At the RPBE on r²SCAN geometries level, Zr on Pd's site in amorphous Pd80Si20 (mean over sites) (remark: not checked against measurements; a learned potential made the glass; some hops end in hardly any well; sites were chosen for an easy hop of the host's atom) shows an energy barrier for hopping into an adjacent Pd vacancy of 0.37 eV.